## ordered GaP$_{0.875}$As$_{0.125}$ (P1, no. 1), neutral Ga vacancy defect (v$_\text{Ga}$) (site 2 of 8), 32-atom cell, chemical potentials of the pure elements
SevenNet-l3i5+D3(BJ) (machine-learned potential) results
defect formation enthalpy ΔH$_{f}$: 3.06 eV

## W$_{3}$Ta$_{2}$S$_{9}$Se (R3m, no. 160), neutral S vacancy defect (v$_\text{S}$) (site 7 of 9), 45-atom cell, chemical potentials of the pure elements
r2SCAN results
remark: doubtful: it includes the strain energy of another functional's geometry
defect formation enthalpy ΔH$_{f}$: 2.82 eV

## CuAgScY (P4mm, no. 99), neutral antisite Ag on the Y sublattice (Ag$_\text{Y}$), 32-atom cell, chemical potentials of the pure elements
SG4 results
remark: doubtful: it includes the strain energy of another functional's geometry
defect formation enthalpy ΔH$_{f}$: 0.78 eV

## Cd$_{5}$PbS$_{2}$Se$_{4}$ (Cm, no. 8), neutral Se vacancy defect (v$_\text{Se}$) (site 2 of 4), 36-atom cell, chemical potentials of the pure elements
SG4 results
remark: doubtful: it includes the strain energy of another functional's geometry
defect formation enthalpy ΔH$_{f}$: 3.02 eV

## Cu$_{3}$PdLa$_{2}$Ge$_{4}$ (P$\bar{4}$m2, no. 115), neutral Ge vacancy defect (v$_\text{Ge}$) (site 2 of 3), 30-atom cell, chemical potentials of the pure elements
HSE06 results
remark: doubtful: it includes the strain energy of another functional's geometry
defect formation enthalpy ΔH$_{f}$: 1.07 eV

## CuAgK$_{2}$F$_{6}$ (I4/mmm, no. 139), neutral F vacancy defect (v$_\text{F}$), 30-atom cell, chemical potentials of the pure elements
LDA results
remark: doubtful: it includes the strain energy of another functional's geometry
defect formation enthalpy ΔH$_{f}$: 3.07 eV

## AlPdPt$_{2}$ (P4/mbm, no. 127), neutral antisite Pt on the Pd sublattice (Pt$_\text{Pd}$), 32-atom cell, chemical potentials of the pure elements
r2SCAN+SOC results
remark: doubtful: it includes the strain energy of another functional's geometry
defect formation enthalpy ΔH$_{f}$: 0.04 eV

## YCaSe$_{2}$F (P4/nmm, no. 129), neutral antisite Y on the Ca sublattice (Y$_\text{Ca}$), 30-atom cell, chemical potentials of the pure elements
HSE06 results
remark: doubtful: it includes the strain energy of another functional's geometry
defect formation enthalpy ΔH$_{f}$: -1.21 eV

## AlPd$_{2}$Y (P6$_{3}$/mmc, no. 194), neutral antisite Al on the Y sublattice (Al$_\text{Y}$), 32-atom cell, chemical potentials of the pure elements
PET-MAD-S 1.6 (machine-learned potential) results
defect formation enthalpy ΔH$_{f}$: 1.64 eV

## YSc4In3N8 (Pm), neutral N vacancy (site 2 of 8), 32-atom cell, from the pure elements
PET-OMat-S (machine-learned potential) results
defect formation enthalpy ΔH$_{f}$: 2.74 eV

## CoLaN$_{3}$ (P$\bar{1}$, no. 2), neutral Co vacancy defect (v$_\text{Co}$), 30-atom cell, chemical potentials of the pure elements
r2SCAN results
defect formation enthalpy ΔH$_{f}$: 0.96 eV

## Mn$_{4}$VTi$_{3}$ (P4/mmm, no. 123), neutral antisite Mn on the vanadium sublattice (Mn$_\text{V}$), 32-atom cell, chemical potentials of the pure elements
PET-OMat-S (machine-learned potential) results
defect formation enthalpy ΔH$_{f}$: 0.59 eV

## Ga$_{3}$CuIr$_{4}$La$_{2}$ (P$\bar{4}$m2, no. 115), neutral Ir vacancy defect (v$_\text{Ir}$) (site 1 of 3), 30-atom cell, chemical potentials of the pure elements
PBEsol results
defect formation enthalpy ΔH$_{f}$: 1.43 eV

## MnKSbI$_{6}$ (P312, no. 149), neutral native K interstitial (K$_\text{i}$), 27-atom cell, chemical potentials of the pure elements
r2SCAN results
remark: doubtful: it includes the strain energy of another functional's geometry
defect formation enthalpy ΔH$_{f}$: -0.89 eV

## LuF$_{3}$ (Pm$\bar{3}$m, no. 221), neutral Cu interstitial (Cu$_\text{i}$), lutetium-rich, 32 atoms/cell
r2SCAN results
defect formation enthalpy ΔH$_{f}$: 3.69 eV

## Pt5PdTe12 (C2/m), neutral Pt vacancy (site 2 of 3), 36-atom cell, from the pure elements
HSE06+D3(BJ) results
remark: doubtful: it includes the strain energy of another functional's geometry
defect formation enthalpy ΔH$_{f}$: 3.03 eV

## Zn$_{3}$Pd (C2/m, no. 12), neutral Pd vacancy defect (v$_\text{Pd}$), palladium-rich, 32 atoms/cell
PBEsol results
defect formation enthalpy ΔH$_{f}$: 1.84 eV

## MoO$_{3}$ (Pnna, no. 52), neutral Li interstitial (Li$_\text{i}$), molybdenum-rich, 32 atoms/cell
r2SCAN results
defect formation enthalpy ΔH$_{f}$: -2.51 eV

## YH$_{2}$Cl (P6/mmm, no. 191), neutral Cl vacancy defect (v$_\text{Cl}$), 32-atom cell, chemical potentials of the pure elements
PBEsol results
defect formation enthalpy ΔH$_{f}$: 4.06 eV

## AgNbTaS$_{4}$, neutral Nb vacancy defect (v$_\text{Nb}$) in a sheet, 28-atom cell, chemical potentials of the pure elements
PBEsol results
defect formation enthalpy ΔH$_{f}$: 5.16 eV

## Ca4Ag3Ge (R-3m), neutral B interstitial, 32-atom cell, from the pure elements
HSE06 results
remark: doubtful: it includes the strain energy of another functional's geometry
defect formation enthalpy ΔH$_{f}$: 2.19 eV

## Pd$_{5}$ZrAs (P4/mmm, no. 123), neutral native Zr interstitial (Zr$_\text{i}$), 28-atom cell, chemical potentials of the pure elements
HSE06 results
remark: doubtful: it includes the strain energy of another functional's geometry
defect formation enthalpy ΔH$_{f}$: 1.54 eV

## CuBa$_{2}$PoO$_{6}$ (Fm$\bar{3}$m, no. 225), neutral antisite Cu on the Po sublattice (Cu$_\text{Po}$), 40-atom cell, chemical potentials of the pure elements
WC results
remark: doubtful
defect formation enthalpy ΔH$_{f}$: 2.51 eV

## Zr6Ti12O (R-3m), neutral Ti vacancy (13-fold site), 38-atom cell, from the pure elements
HSE06 results
remark: doubtful: it includes the strain energy of another functional's geometry
defect formation enthalpy ΔH$_{f}$: 2.39 eV